Simulation summary

* Zr3P (I-4): r2SCAN net magnetization 0.00 μB per atom